First-principles data

rutile TiO2 in P42/mnm, no. 136, V_O-Mg_Ti associate, charge -1, spin 1/2, about C1 symmetry, nucleus: Ti with 6 O at 1.97 to 2.05 Å, with the most spin / r2SCAN on HSE06 geometries (remark: not checked against measurements) / quadrupole coupling constant eQV_zz/h for titanium-47: 13.2 MHz
HfSiO4 in I41/amd, F on O's site next to Ti on Hf's site, charge 0, spin 1/2, about Cs symmetry, nucleus: Ti with 7 O at 2.01 to 2.33 Å, part of the defect and with the most spin / DFT-HSE06 (remark: not checked against measurements; the sign means little, as η is near 1) / quadrupole coupling constant eQV_zz/h for titanium-47: -38.3 MHz / asymmetry parameter of the electric-field-gradient (EFG) tensor: 0.98